DFT results

compound & functional & ionic relaxation energy for the first excess electron [eV] & binding energy [eV] \\
\hline
Sc–VO pair (threefold O site) in HfO2 at Δμ(O) = −2 eV & VASP (PBEsol, Makov-Payne) & 1.04 & 0.920 \\